Relaxed structures from a DFT study of these cases:
- an N dangling bond (backed by three Ga) with added F near the interface of Si3N4 on the polar faces of GaN
- an N dangling bond (backed by three Ga) near the interface of Si3N4 on the polar faces of GaN

They can include metastable forms and reference structures, such as a clean host or a free molecule. Learned potentials proposed many of the starting structures, and made any amorphous part.

A periodic cell (FGa75H20N146Si50, charge -2), relaxed in r2SCAN:
292
Lattice="11.4786 0 0 -0.4415 11.4701 0 -0.2932 -0.2245 23.9293" pbc="T T T"
N 10.195 1.265 0.449
N 7.523 10.389 0.546
N 0.059 6.631 0.553
N 9.19 4.425 0.695
N 7.012 1.99 0.792
N 3.834 2.739 0.839
N 0.767 3.584 0.837
N 6.137 4.992 0.775
N 2.179 8.87 0.824
N 10.579 9.635 0.771
N 4.293 11.127 0.799
N 1.707 0.45 0.85
N 3.07 5.79 0.876
N 8.353 7.333 0.918
N 5.25 8.091 0.874
Ga 6.64 0.206 1.228
Ga 8.762 2.504 1.219
Ga 9.22 10.969 1.208
Ga 0.414 1.69 1.349
Ga 10.167 7.847 1.337
Ga 7.041 8.696 1.324
Ga 5.695 3.169 1.39
Ga 10.957 4.888 1.417
Ga 4.768 6.283 1.407
Ga 1.801 7.047 1.359
Ga 0.858 10.197 1.373
Ga 3.391 0.928 1.461
Ga 2.583 4.102 1.461
Ga 7.848 5.562 1.474
Ga 3.931 9.36 1.469
N 9.227 10.94 3.231
N 6.57 0.175 3.272
N 0.371 1.749 3.336
N 8.811 2.514 3.251
N 10.975 4.84 3.342
N 10.121 7.853 3.299
N 7.021 8.635 3.318
N 3.487 0.96 3.411
N 5.66 3.259 3.357
N 2.576 4.013 3.409
N 7.88 5.553 3.389
N 4.827 6.321 3.381
N 1.701 7.1 3.35
N 3.917 9.37 3.393
N 0.829 10.132 3.354
Ga 10.097 1.231 3.949
Ga 7.023 1.969 3.881
Ga 10.534 9.66 3.936
Ga 7.469 10.421 3.928
Ga 1.695 0.457 3.975
Ga 3.909 2.744 4.018
Ga 0.809 3.515 3.99
Ga 9.217 4.269 3.971
Ga 6.107 5.027 4.006
Ga 3.035 5.819 3.97
Ga -0.045 6.61 4.007
Ga 8.342 7.364 3.955
Ga 5.269 8.103 3.99
Ga 2.136 8.872 4.007
Ga 4.387 11.166 3.99
N 10.096 1.219 5.928
N 7.009 1.977 5.883
N 0.813 3.512 5.95
N 9.217 4.274 5.926
N 3.024 5.809 5.94
N 8.339 7.354 5.916
N 5.24 8.101 5.945
N 10.53 9.651 5.909
N 7.459 10.411 5.907
N 1.693 0.457 5.953
N 3.905 2.746 5.972
N 6.116 5.03 5.95
N -0.064 6.586 5.957
N 2.136 8.878 5.959
N 4.358 11.163 5.955
Ga 7.885 5.561 6.536
Ga 7.007 8.632 6.549
Ga 6.57 0.204 6.565
Ga 3.458 0.96 6.597
Ga 0.379 1.729 6.606
Ga 8.76 2.484 6.554
Ga 5.684 3.235 6.567
Ga 2.582 4.026 6.591
Ga 10.981 4.79 6.58
Ga 4.79 6.309 6.573
Ga 1.715 7.09 6.584
Ga 10.097 7.883 6.574
Ga 3.908 9.376 6.577
Ga 0.808 10.15 6.602
Ga 9.213 10.909 6.581
N 6.548 0.189 8.536
N 8.754 2.487 8.514
N 5.668 3.23 8.525
N 10.99 4.788 8.532
N 7.875 5.564 8.479
N 4.785 6.289 8.525
N 1.714 7.087 8.528
N 10.101 7.903 8.529
N 6.991 8.628 8.499
N 3.889 9.357 8.526
N 3.447 0.959 8.559
N 0.383 1.724 8.582
N 2.578 4.016 8.551
N 0.808 10.142 8.576
N 9.208 10.903 8.55
Ga 9.198 4.292 9.105
Ga 6.121 5.014 9.141
Ga -0.062 6.602 9.127
Ga 8.327 7.353 9.105
Ga 5.227 8.082 9.127
Ga 10.08 1.219 9.184
Ga 6.99 1.97 9.177
Ga 3.898 2.743 9.205
Ga 0.832 3.509 9.231
Ga 3.012 5.8 9.193
Ga 2.131 8.861 9.213
Ga 7.439 10.395 9.183
Ga 4.321 11.136 9.169
Ga 1.703 0.435 9.267
Ga 10.538 9.676 9.279
N 9.187 4.323 11.026
N -0.075 6.631 11.045
N 8.326 7.368 11.018
N 10.054 1.228 11.126
N 6.984 1.949 11.146
N 6.124 4.976 11.094
N 2.997 5.799 11.14
N 5.226 8.041 11.061
N 4.276 11.086 11.109
N 1.703 0.414 11.24
N 3.89 2.745 11.16
N 0.825 3.519 11.226
N 2.132 8.833 11.171
N 7.418 10.387 11.155
N 10.538 9.732 11.314
Ga 10.949 4.856 11.634
Ga 6.467 0.148 11.739
Ga 8.766 2.551 11.693
Ga 7.86 5.607 11.696
Ga 4.789 6.249 11.716
Ga 10.068 7.887 11.736
Ga 6.978 8.576 11.699
Ga 0.346 1.7 11.842
Ga 5.659 3.205 11.776
Ga 1.661 7.049 11.814
Ga 3.916 9.276 11.756
Ga 3.47 0.951 11.862
Ga 2.603 4.045 11.924
Ga 9.114 10.99 11.89
Ga 0.913 10.098 12.026
H 3.665 1.074 13.43
H 0.219 1.505 13.378
N 8.935 2.926 13.542
N 6.112 0.004 13.578
N 10.774 5.173 13.551
N 8.051 5.736 13.603
N 4.999 6.106 13.613
N 9.947 7.786 13.627
N 6.943 8.266 13.577
N 1.373 7.126 13.726
N 4.021 8.684 13.744
N 2.97 4.254 13.792
N 9.027 -0.026 13.947
N 5.592 3.121 13.869
H -0.032 4.514 13.984
N 1.517 9.816 13.971
H 6.568 3.372 14.072
Si 9.136 4.551 14.07
Si 8.341 7.381 14.148
H 4.222 9.618 14.137
Si 5.46 7.622 14.222
Si -0.249 6.808 14.251
Si 4.57 4.64 14.367
H 0.462 2.645 14.467
Si 2.336 8.343 14.497
H 9.348 10.968 14.518
Si 5.638 1.325 14.637
Si 8.855 1.699 14.723
Si 6.968 11.149 14.661
N 0.56 3.412 15.134
N 7.283 1.361 15.319
Si 2.188 3.896 15.265
Si 0.846 10.595 15.284
N 1.529 0.8 15.532
N 10.628 10.691 15.649
N 9.2 4.317 15.737
N 8.362 7.744 15.842
N 4.682 0.458 15.947
N 10.117 1.849 15.906
N 3.387 2.728 15.851
N 5.635 7.688 15.931
N -0.421 6.71 15.969
N 6.594 10.162 15.979
N 4.735 4.819 16.096
Si 10.624 3.469 16.175
N 2.758 8.075 16.181
Si -0.106 0.795 16.32
Si 3.025 1.17 16.301
H 9.031 5.106 16.349
N 1.981 5.256 16.372
Si 7.019 8.565 16.524
Si 9.76 7.567 16.836
Si 4.316 7.966 16.929
N 1.189 10.012 16.917
Si 4.553 3.329 17
Si 5.29 10.851 17.001
H 6.448 2.055 17.104
Si 0.519 5.758 17.121
Si 3.462 5.395 17.204
Si -0.514 10.127 17.311
N -0.378 4.218 17.604
Si 2.423 9.202 17.649
N 4.184 9.602 17.573
N 5.711 2.348 17.751
N 10.129 8.857 17.769
N 2.578 1.368 17.941
N -0.198 0.287 18.014
H 6.79 6.091 17.96
N 9.394 6.396 18.062
N 4.037 6.712 18.107
N 3.503 4.002 18.196
N 7.034 8.772 18.243
N 6.902 0.089 18.27
H 2.022 0.628 18.348
N 0.67 6.797 18.515
H 8.765 2.196 18.691
Si 2.656 2.751 18.946
Si 7.957 6.024 18.854
N 9.682 2.254 19.125
Si 10.085 3.95 19.06
Si 7.408 10.33 19.065
Si 5.952 1.265 19.196
Si 10.605 6.664 19.26
Si 10.361 0.701 19.442
N 8.358 4.443 19.376
N 1.98 8.92 19.411
N 9.018 10.703 19.656
Si 4.264 6.301 19.84
Si 6.5 8.133 19.836
N 4.971 -0.033 19.968
N 1.272 3.06 19.955
N 10.952 5.098 20.032
Si 1.592 7.291 19.961
N 3.775 2.334 20.152
N 5.425 4.919 20.18
N 2.556 5.869 20.263
N 7.575 6.901 20.329
N 4.872 7.912 20.317
N 10.05 7.855 20.299
N 6.39 2.493 20.397
N 2.105 0.339 20.482
Si 7.11 4.057 20.457
N 6.678 9.709 20.514
Si 1.108 4.694 20.594
Si 9.873 9.51 20.687
Si 1.679 10.093 20.719
Si 3.742 0.758 20.791
Si 4.884 3.385 20.766
Si 4.832 9.804 20.876
Si 1.109 1.631 21.047
N 10.977 1.001 21.148
N 0.013 9.918 21.259
Si 8.848 7.386 21.438
N 0.788 7.351 21.629
H 0.341 8.271 21.699
N 3.112 9.915 21.718
H -0.115 10.744 21.839
N 8.819 9.087 22.026
N 8.348 0.337 22.184
N 7.359 4.332 22.196
N 0.773 4.825 22.313
H 7.524 0.911 22.379
N 4.509 3.655 22.428
N 9.576 6.052 22.387
Si 7.218 9.986 22.422
N 5.449 10.301 22.446
N 4.005 0.972 22.475
Si 9.759 1.295 22.488
N 1.652 2.318 22.54
N 10.104 3.075 22.529
H 5.45 6.127 22.578
Si -0.121 6.243 22.657
F 6.75 8.228 22.744
Si 8.967 4.421 22.845
Si 3.397 2.439 23.042
Si 0.361 3.364 23.039
Si 5.776 4.745 22.951
Si 3.977 10.873 22.98
H 1.941 8.638 23.73
H 10.231 9.372 23.675
H 8.014 7.098 23.832
H 4.973 7.898 23.781

A periodic cell (FGa75H20N146Si50, charge -1, net moment 1 μB), relaxed in r2SCAN:
292
Lattice="11.4786 0 0 -0.4415 11.4701 0 -0.2932 -0.2245 23.9293" pbc="T T T"
N 10.118 1.254 0.445
N 0.014 6.633 0.538
N 9.17 4.401 0.677
N 6.959 1.964 0.827
N 3.82 2.715 0.843
N 0.75 3.57 0.828
N 6.114 4.979 0.771
N 2.138 8.861 0.843
N 10.495 9.65 0.815
N 4.261 11.092 0.791
N 1.653 0.437 0.855
N 3.032 5.774 0.875
N 8.283 7.357 0.911
N 5.225 8.067 0.897
Ga 8.721 2.477 1.23
Ga 0.352 1.681 1.34
Ga 10.106 7.847 1.347
Ga 5.67 3.173 1.422
Ga 10.933 4.873 1.41
Ga 7.837 5.561 1.447
Ga 4.728 6.255 1.416
Ga 1.76 7.031 1.367
Ga 0.806 10.187 1.394
Ga 9.192 10.995 1.375
Ga 6.48 0.276 1.461
Ga 3.34 0.904 1.459
Ga 2.56 4.081 1.466
Ga 3.894 9.34 1.501
N 7.35 10.389 1.477
Ga 6.958 8.571 1.572
N 0.338 1.75 3.338
N 8.778 2.503 3.278
N 10.952 4.833 3.337
N 10.091 7.846 3.319
N 3.448 0.952 3.414
N 5.632 3.269 3.384
N 2.553 4.002 3.412
N 7.863 5.545 3.376
N 4.793 6.314 3.39
N 1.676 7.09 3.358
N 3.893 9.363 3.423
N 0.803 10.122 3.373
N 9.243 10.951 3.383
N 6.486 0.222 3.454
N 6.976 8.571 3.504
Ga 1.656 0.456 3.986
Ga 10.081 1.252 4.016
Ga 6.997 2.006 3.968
Ga 3.883 2.735 4.034
Ga 0.786 3.51 3.996
Ga 9.195 4.262 3.977
Ga 6.089 5.035 4.021
Ga 3.006 5.804 3.983
Ga -0.069 6.601 4.015
Ga 8.341 7.324 4.027
Ga 2.107 8.862 4.026
Ga 10.525 9.643 3.999
Ga 7.436 10.425 3.975
Ga 5.204 8.076 4.073
Ga 4.313 11.16 4.073
N 6.996 1.994 5.947
N 9.204 4.276 5.937
N 1.672 0.458 5.968
N 10.083 1.232 5.983
N 3.889 2.743 5.988
N 0.798 3.511 5.958
N 6.104 5.035 5.968
N 3.01 5.804 5.953
N -0.076 6.58 5.967
N 8.337 7.339 5.972
N 5.208 8.093 6.009
N 2.118 8.874 5.979
N 10.523 9.64 5.96
N 7.439 10.412 5.957
N 4.322 11.158 6.019
Ga 6.549 0.207 6.592
Ga 3.43 0.966 6.629
Ga 0.369 1.734 6.633
Ga 8.751 2.497 6.596
Ga 5.661 3.245 6.597
Ga 2.564 4.024 6.603
Ga 10.968 4.787 6.592
Ga 7.874 5.551 6.569
Ga 4.772 6.297 6.606
Ga 1.701 7.084 6.596
Ga 10.095 7.873 6.611
Ga 6.994 8.627 6.572
Ga 3.88 9.37 6.623
Ga 0.799 10.151 6.629
Ga 9.2 10.91 6.604
N 10.986 4.789 8.548
N 7.872 5.563 8.508
N 1.712 7.087 8.54
N 6.99 8.626 8.523
N 6.54 0.194 8.563
N 3.437 0.967 8.586
N 0.384 1.728 8.607
N 8.751 2.498 8.55
N 5.658 3.237 8.551
N 2.57 4.018 8.564
N 4.782 6.286 8.554
N 10.104 7.901 8.561
N 3.885 9.355 8.562
N 0.812 10.148 8.602
N 9.207 10.908 8.573
Ga 9.199 4.301 9.134
Ga -0.059 6.599 9.142
Ga 8.327 7.353 9.123
Ga 5.23 8.082 9.143
Ga 10.079 1.225 9.197
Ga 6.985 1.977 9.19
Ga 3.89 2.75 9.222
Ga 0.828 3.513 9.247
Ga 6.122 5.016 9.164
Ga 3.008 5.799 9.203
Ga 2.128 8.858 9.228
Ga 7.437 10.397 9.187
Ga 4.313 11.142 9.18
Ga 1.7 0.441 9.292
Ga 10.539 9.68 9.286
N 8.344 7.375 11.039
N 10.061 1.241 11.138
N 9.197 4.341 11.056
N 6.14 4.983 11.116
N 3.007 5.8 11.148
N -0.058 6.633 11.061
N 5.246 8.046 11.08
N 4.276 11.093 11.118
N 6.99 1.958 11.159
N 3.894 2.754 11.176
N 0.829 3.525 11.245
N 2.146 8.831 11.184
N 7.428 10.393 11.158
N 1.714 0.425 11.272
N 10.553 9.741 11.321
Ga 6.475 0.153 11.721
Ga 8.771 2.563 11.698
Ga 10.961 4.865 11.654
Ga 7.87 5.623 11.723
Ga 4.798 6.252 11.712
Ga 10.091 7.895 11.733
Ga 6.999 8.586 11.705
Ga 5.666 3.213 11.78
Ga 1.677 7.049 11.818
Ga 3.933 9.281 11.756
Ga 3.486 0.961 11.872
Ga 0.348 1.708 11.857
Ga 2.607 4.05 11.928
Ga 9.125 10.998 11.873
Ga 0.929 10.1 12.016
H 3.745 1.108 13.447
H 0.203 1.516 13.393
N 8.943 2.948 13.548
N 6.11 -0.01 13.554
N 10.799 5.194 13.582
N 8.088 5.775 13.638
N 5.023 6.103 13.606
N 10.005 7.814 13.63
N 6.993 8.283 13.594
N 1.412 7.119 13.738
N 4.068 8.678 13.746
N 2.969 4.271 13.797
N 9.034 -0.019 13.93
N 5.592 3.127 13.866
H -0.009 4.529 14.002
N 1.577 9.805 13.957
H 6.566 3.373 14.08
Si 9.155 4.569 14.082
H 4.269 9.615 14.13
Si 8.408 7.42 14.156
Si 5.508 7.611 14.203
Si -0.208 6.828 14.261
H 0.468 2.655 14.443
Si 4.573 4.645 14.358
Si 2.394 8.327 14.484
H 9.336 10.959 14.48
Si 5.617 1.32 14.59
Si 6.97 11.16 14.624
Si 8.847 1.705 14.706
N 0.568 3.398 15.139
N 7.272 1.363 15.28
Si 2.193 3.897 15.265
Si 0.909 10.592 15.25
N 1.538 0.8 15.494
N 9.218 4.319 15.746
N 10.685 10.636 15.67
N 3.386 2.729 15.842
N 4.672 0.448 15.909
N 10.12 1.826 15.88
N 5.709 7.648 15.912
N 8.48 7.86 15.86
N 6.603 10.166 15.936
N -0.37 6.773 16.003
N 4.729 4.823 16.086
Si 10.628 3.446 16.163
N 2.817 8.034 16.169
Si -0.088 0.797 16.274
Si 3.035 1.167 16.276
H 9.069 5.107 16.362
N 1.976 5.246 16.391
Si 7.053 8.585 16.469
Si 9.827 7.574 16.888
Si 4.388 7.923 16.907
N 1.305 10.027 16.89
Si 5.292 10.858 16.939
Si 4.557 3.329 16.979
H 6.46 2.065 17.085
Si 0.521 5.737 17.146
Si 3.468 5.385 17.204
Si -0.35 10.195 17.297
N 4.256 9.571 17.532
N -0.38 4.188 17.6
Si 2.521 9.162 17.603
N 5.711 2.351 17.72
H 6.846 5.991 17.762
N 2.607 1.347 17.921
N 10.338 8.893 17.925
N -0.123 0.32 17.992
N 9.418 6.407 18.06
N 4.081 6.69 18.101
N 6.862 0.105 18.192
N 3.515 3.991 18.193
N 7.09 8.764 18.178
H 2.064 0.607 18.339
N 0.624 6.733 18.574
Si 7.939 5.958 18.746
Si 2.691 2.722 18.934
Si 7.379 10.355 18.934
Si 10.075 3.865 19.028
N 9.659 2.195 19.079
Si 5.925 1.268 19.161
H 8.665 2.168 19.277
N 8.37 4.41 19.336
N 2.111 8.841 19.329
Si 10.368 0.669 19.411
Si 10.581 6.489 19.352
N 9.016 10.639 19.456
Si 10.12 9.271 19.631
Si 4.286 6.282 19.831
Si 6.525 8.119 19.757
Si 1.612 7.261 19.937
N 4.995 -0.07 19.964
N 1.324 3.026 19.958
N 3.831 2.285 20.116
N 10.946 4.961 20.055
N 5.423 4.9 20.17
N 7.499 6.802 20.196
N 2.577 5.859 20.268
N 9.904 7.74 20.291
N 4.907 7.912 20.287
N 6.409 2.493 20.362
Si 7.106 4.074 20.435
N 6.665 9.741 20.373
N 2.156 0.313 20.49
Si 1.137 4.648 20.606
N -0.023 9.875 20.588
Si 1.72 10.057 20.58
Si 3.786 0.725 20.801
Si 4.9 3.362 20.758
Si 4.803 9.73 20.825
Si 1.149 1.593 21.041
N 11.028 0.935 21.107
H -0.387 10.693 21.098
Si 8.693 7.304 21.431
H 0.163 8.225 21.511
N 0.706 7.362 21.554
N 8.387 0.552 21.663
N 3.123 9.871 21.673
H 7.545 1.062 21.949
Si 7.258 10.075 22.062
N 7.358 4.312 22.177
N 0.796 4.832 22.316
N 9.563 5.992 22.337
N 8.143 8.608 22.281
Si 9.765 1.324 22.364
N 4.515 3.628 22.416
N 5.497 10.129 22.421
N 4.07 0.931 22.48
N 1.679 2.298 22.532
N 10.14 3.063 22.496
H 5.478 6.114 22.57
Si -0.161 6.229 22.638
Si 8.971 4.394 22.831
Si 5.779 4.72 22.95
Si 3.423 2.398 23.049
Si 0.385 3.355 23.032
Si 4.033 10.813 22.967
F 7.786 10.654 23.52
H 1.906 8.639 23.75
H 10.112 9.427 23.724
H 7.945 7.347 23.828
H 4.984 7.911 23.808

A periodic cell (FGa75H20N146Si50), relaxed in r2SCAN:
292
Lattice="11.4786 0 0 -0.4415 11.4701 0 -0.2932 -0.2245 23.9293" pbc="T T T"
N 10.137 1.245 0.466
N 0.02 6.648 0.542
N 9.174 4.425 0.684
N 6.974 2.015 0.785
N 3.825 2.73 0.834
N 0.753 3.583 0.835
N 6.125 5.011 0.758
N 2.156 8.875 0.837
N 10.514 9.673 0.831
N 4.272 11.107 0.772
N 1.666 0.449 0.854
N 3.049 5.798 0.864
N 8.286 7.4 0.932
N 5.264 8.111 0.907
Ga 8.727 2.516 1.25
N 7.416 10.48 1.304
Ga 6.467 0.334 1.394
Ga 0.391 1.705 1.367
Ga 5.672 3.209 1.407
Ga 10.942 4.892 1.417
Ga 4.744 6.284 1.41
Ga 1.772 7.046 1.367
Ga 10.129 7.863 1.359
Ga 0.836 10.198 1.404
Ga 3.353 0.923 1.455
Ga 2.574 4.104 1.459
Ga 7.841 5.584 1.457
Ga 3.905 9.359 1.5
Ga 9.285 11.047 1.457
Ga 6.968 8.614 1.641
N 0.357 1.76 3.348
N 8.797 2.514 3.274
N 10.964 4.845 3.34
N 10.103 7.861 3.323
N 6.536 0.205 3.379
N 3.474 0.96 3.406
N 5.651 3.275 3.368
N 2.569 4.016 3.404
N 7.874 5.563 3.379
N 4.812 6.33 3.384
N 1.69 7.103 3.355
N 3.91 9.374 3.418
N 0.82 10.135 3.376
N 9.254 10.963 3.403
N 6.999 8.608 3.53
Ga 1.682 0.465 3.998
Ga 10.102 1.275 4.038
Ga 7.013 2.008 3.954
Ga 3.899 2.748 4.029
Ga 0.805 3.527 4.002
Ga 9.208 4.279 3.983
Ga 6.1 5.043 4.023
Ga 3.022 5.818 3.984
Ga -0.053 6.611 4.022
Ga 8.359 7.335 4.045
Ga 2.124 8.872 4.031
Ga 10.549 9.648 4.018
Ga 7.459 10.441 4.03
Ga 5.216 8.087 4.084
Ga 4.345 11.168 4.055
N 7.007 1.995 5.928
N 9.214 4.284 5.936
N 3.022 5.814 5.949
N 1.688 0.467 5.969
N 10.097 1.243 5.988
N 3.901 2.752 5.978
N 0.811 3.521 5.958
N 6.115 5.042 5.963
N -0.065 6.59 5.968
N 8.349 7.35 5.979
N 5.222 8.102 6.011
N 2.131 8.884 5.978
N 10.535 9.651 5.967
N 7.453 10.426 5.977
N 4.345 11.169 5.998
Ga 6.559 0.22 6.609
Ga 3.448 0.975 6.625
Ga 0.387 1.745 6.641
Ga 8.758 2.506 6.599
Ga 5.673 3.252 6.593
Ga 2.578 4.033 6.604
Ga 10.979 4.796 6.597
Ga 7.883 5.558 6.575
Ga 4.782 6.304 6.61
Ga 1.714 7.093 6.6
Ga 10.108 7.882 6.622
Ga 7.004 8.633 6.587
Ga 3.894 9.382 6.623
Ga 0.815 10.161 6.638
Ga 9.219 10.921 6.624
N 8.757 2.504 8.547
N 5.668 3.242 8.543
N 10.993 4.795 8.547
N 7.88 5.57 8.508
N 1.719 7.094 8.54
N 6.998 8.633 8.528
N 6.547 0.202 8.567
N 3.447 0.973 8.579
N 0.392 1.734 8.608
N 2.578 4.024 8.561
N 4.789 6.293 8.553
N 10.111 7.909 8.566
N 3.893 9.364 8.558
N 0.82 10.155 8.604
N 9.216 10.915 8.581
Ga 9.206 4.307 9.136
Ga -0.051 6.604 9.146
Ga 8.334 7.359 9.129
Ga 5.234 8.088 9.146
Ga 10.087 1.234 9.203
Ga 6.992 1.985 9.197
Ga 3.899 2.756 9.219
Ga 0.835 3.52 9.249
Ga 6.129 5.021 9.164
Ga 3.015 5.805 9.204
Ga 2.136 8.864 9.231
Ga 7.444 10.403 9.196
Ga 4.319 11.148 9.185
Ga 1.711 0.449 9.294
Ga 10.548 9.687 9.296
N 8.345 7.379 11.041
N 10.064 1.245 11.14
N 9.199 4.343 11.056
N 6.143 4.986 11.112
N 3.008 5.804 11.145
N -0.057 6.636 11.062
N 5.246 8.05 11.08
N 4.278 11.097 11.118
N 6.993 1.963 11.161
N 3.899 2.758 11.171
N 0.83 3.528 11.243
N 2.148 8.835 11.184
N 7.43 10.397 11.161
N 1.721 0.43 11.273
N 10.556 9.746 11.324
Ga 6.477 0.157 11.721
Ga 8.774 2.566 11.701
Ga 10.962 4.869 11.656
Ga 7.872 5.625 11.721
Ga 4.798 6.254 11.709
Ga 10.093 7.9 11.734
Ga 6.998 8.59 11.707
Ga 5.669 3.219 11.781
Ga 1.679 7.052 11.817
Ga 3.934 9.285 11.758
Ga 3.492 0.968 11.87
Ga 0.352 1.712 11.857
Ga 2.607 4.053 11.923
Ga 9.127 11.002 11.877
Ga 0.932 10.105 12.017
H 3.767 1.122 13.449
H 0.205 1.51 13.392
N 6.102 -0.014 13.55
N 8.944 2.947 13.552
N 10.794 5.196 13.583
N 8.082 5.773 13.635
N 5.015 6.1 13.603
N 9.999 7.817 13.628
N 6.984 8.28 13.592
N 1.406 7.12 13.735
N 4.061 8.678 13.745
N 2.962 4.265 13.791
N 9.025 -0.016 13.933
N 5.585 3.129 13.865
H -0.014 4.53 14.002
N 1.57 9.808 13.957
H 6.558 3.374 14.087
Si 9.151 4.569 14.082
Si 8.401 7.418 14.148
H 4.264 9.614 14.13
Si 5.498 7.607 14.198
Si -0.215 6.831 14.257
H 0.451 2.644 14.437
Si 4.564 4.642 14.354
Si 2.386 8.328 14.481
H 9.324 10.959 14.484
Si 5.596 1.319 14.578
Si 6.959 11.162 14.621
Si 8.834 1.706 14.71
N 0.555 3.387 15.133
N 7.256 1.364 15.279
Si 2.18 3.888 15.253
Si 0.893 10.586 15.251
N 1.519 0.793 15.504
N 9.211 4.318 15.746
N 10.668 10.63 15.672
N 3.37 2.722 15.839
N 4.654 0.443 15.904
N 10.1 1.822 15.902
N 5.696 7.64 15.908
N 8.469 7.857 15.851
N 6.587 10.163 15.93
N -0.379 6.777 16.001
N 4.714 4.818 16.085
Si 10.62 3.443 16.16
N 2.806 8.03 16.167
Si -0.104 0.788 16.281
Si 3.019 1.163 16.278
H 9.067 5.107 16.364
N 1.963 5.24 16.373
Si 7.04 8.579 16.45
Si 9.81 7.571 16.881
Si 4.376 7.916 16.903
N 1.285 10.012 16.89
Si 5.268 10.852 16.922
Si 4.535 3.328 16.977
H 6.42 2.051 17.067
Si 0.514 5.731 17.128
Si 3.449 5.382 17.194
Si -0.368 10.179 17.295
N 4.244 9.564 17.533
N 11.088 4.183 17.6
Si 2.506 9.152 17.6
N 5.69 2.351 17.72
H 6.817 6.004 17.782
N 2.589 1.341 17.925
N 10.302 8.893 17.93
N -0.143 0.297 18.001
N 9.4 6.393 18.043
N 4.061 6.684 18.098
N 6.846 0.111 18.172
N 3.488 3.989 18.189
N 7.083 8.756 18.161
H 2.036 0.603 18.334
N 0.628 6.713 18.564
H 8.729 2.114 18.658
Si 7.924 5.955 18.747
Si 2.662 2.721 18.932
Si 7.357 10.35 18.893
Si 10.064 3.853 19.035
Si 5.906 1.261 19.149
N 9.64 2.178 19.106
N 8.353 4.398 19.316
Si 10.584 6.46 19.314
N 2.091 8.835 19.33
Si 10.353 0.655 19.413
N 8.972 10.647 19.48
Si 10.092 9.261 19.642
Si 6.505 8.119 19.735
Si 4.276 6.265 19.823
N 4.953 -0.066 19.94
Si 1.602 7.251 19.938
N 1.286 3.012 19.96
N 3.792 2.301 20.129
N 10.926 4.947 20.06
N 5.424 4.888 20.162
N 7.5 6.821 20.201
N 2.564 5.844 20.274
N 9.946 7.703 20.259
N 4.894 7.903 20.279
N 6.603 9.761 20.323
N 6.391 2.462 20.369
Si 7.109 4.03 20.423
N 2.122 0.309 20.5
Si 1.121 4.638 20.607
N -0.051 9.869 20.597
Si 1.694 10.052 20.577
Si 3.754 0.735 20.788
Si 4.889 3.357 20.755
Si 4.768 9.736 20.792
N 10.975 0.926 21.134
Si 1.114 1.587 21.05
H -0.414 10.676 21.118
Si 8.732 7.307 21.382
H 0.164 8.222 21.517
N 0.712 7.361 21.567
N 3.107 9.868 21.666
N 8.313 8.779 22.031
Si 7.231 10.105 21.965
N 8.339 0.33 22.084
N 7.358 4.299 22.167
N 0.767 4.822 22.319
N 9.549 6.008 22.35
H 7.53 0.896 22.361
N 4.513 3.635 22.415
N 5.491 10.14 22.394
N 4.056 0.935 22.468
Si 9.777 1.257 22.477
N 1.659 2.293 22.537
N 10.109 3.026 22.527
H 5.49 6.126 22.549
Si -0.162 6.236 22.642
Si 8.961 4.39 22.832
Si 5.781 4.728 22.932
Si 4.019 10.816 22.943
Si 3.416 2.406 23.039
Si 0.369 3.348 23.04
H 1.919 8.651 23.744
H 10.14 9.469 23.739
H 7.934 7.293 23.846
H 5.037 7.96 23.819
F 7.609 9.7 23.786
